First-principles data

Compound, System, Theory, Remark, Result
wurtzite GaN, "Sc_{Ga}–B_{Ga} pair, charge +1, spin 1/2, about Cs symmetry, nucleus: Ga with 4 N at 1.92 to 1.94 Å, 1.94 Å from the atom with the most spin, mean of 2 alike", DD-PBE0 on HSE06 geometries, -, CQ(⁶⁹Ga) 12.7 MHz; N↑ − N↓ in the atom's Voronoi cell -0.004 electrons
monoclinic Ga₂O₃, "Li_{Ga} center, charge +1, spin 3/2, on the Ga site with 4 O at a mean 1.84 Å, about Cs symmetry, nucleus: Ga with 4 O at 1.82 to 1.89 Å, 3.54 Å from the atom with the most spin, mean of 2 alike", PBEsol on HSE06 geometries, "the ground state is unsure; the sign means little, as η is near 1", CQ(⁶⁹Ga) -20.3 MHz